Within PET-MAD-S 1.6 (machine-learned potential), Fr2NaGaF6 in Fm-3m is found to have a lowest zone-centre optic mode frequency (negative when imaginary) of 36.61 cm⁻¹. AgInTe2 in R3m was studied in PET-MAD-S 1.6 (machine-learned potential), where its lowest zone-centre optic mode frequency (negative when imaginary) equals 27.55 cm⁻¹. Within bond-order (force field), CdZnTe2 in Pmm2 (+2% (001) biaxial strain, out-of-plane dimension fixed) is found to have a lowest zone-centre optic mode frequency (negative when imaginary) of 35.70 cm⁻¹. TaNi5 in C2/m was studied in MACE-MPA-0 (machine-learned potential), where its lowest zone-centre optic mode frequency (negative when imaginary) equals 119.0 cm⁻¹.